DFT results

ordered In$_{0.5}$Ga$_{0.5}$P (11-20) (P3m1), 6.0-Å-thick slab
functional: DFT-PBEsol
ionization potential (IP): 5.5 eV

ordered In$_{0.25}$Sc$_{0.5}$Al$_{0.25}$N (P-4m2), neutral vacant aluminum site (Va$_\text{Al}$), 32-atom simulation cell
functional: DFT-HSE06
remark: doubtful: the k-mesh, or the interpolation on it, may be too coarse
calculated largest eigenvalue gap in the neighborhood of the Fermi level: 1.354 eV
net magnetic moment of the simulation cell (spin only): 0.500 Bohr magnetons
maximum spin magnetic moment on a single atom: 0.079 Bohr magnetons

FePdSi$_4$ (11-20) (R-3m), 7.5-Å-thick slab
functional: DFT (LDA)
density of states within about 0.2 eV of the Fermi energy: 0.554 states/eV per atom

LiRhAl$_2$ (Fm-3m), neutral vacant rhodium site (Va$_\text{Rh}$), 32-atom host supercell, chemical potentials taken from the elemental phases
functional: DFT-r2SCAN
formation energy: 3.4 eV

ordered Ge$_{0.5}$Si$_{0.5}$O$_2$ (110) (C222$_1$), 5.0-Å-thick slab
functional: PW91
calculated minimum direct band gap: 4.571 eV

TiPtS$_2$Se$_2$ (P-3m1), iron dopant on a platinum site (Fe$_\text{Pt}$), 1/4 substitution
functional: vdW-DF-C09
remark: doubtful: it includes the strain energy of another functional's geometry
substitution energy: 0.1 eV

In$_6$Se$_5$S (Cm), atomically thin sheet, thickness 1 layer
functional: MACE-MPA-0+D3(BJ) (machine-learned potential)
cleaving energy: 0.3 J/m²

fergusonite LaNbO$_4$ (010), 17.1-Å-thick slab
functional: DFT-PBE
E$_{vac}$ − E$_{CBM}$: 3.1 eV

K2Li8TaNbO10 (P1)
functional: DFT-HSE06
remark: doubtful: it includes the strain energy of another functional's geometry
ΔE$_{mix}$ vs. P-1 KLi$_4$NbO$_5$ and P-1 KLi$_4$TaO$_5$: -0.134 meV per atom

wurtzite AlN (10-10), 10.8-Å-thick slab
functional: PBE+D3(BJ)
ionization potential (IP): 5.6 eV
experiment: AlN (P63mc): ionisation energy 9.5 eV (air-exposed epitaxial film, unchanged after sputter and anneal, synchrotron ARUPS)

ordered Sn$_{0.25}$Ge$_{0.75}$ (100) (Pmn2$_1$), d$_{slab}$ = 4.2 Å, hydrogen termination
functional: DFT-PBE
slab thickness between the outermost non-H nuclei: 2.135 Å
shortest distance between non-H atoms: 2.455 Å

ordered Mg$_{0.5}$Cd$_{0.25}$Zn$_{0.25}$O (Cm)
functional: DFT-PBE
remark: doubtful
directionally averaged hole effective mass (harmonic mean): 0.780 m_e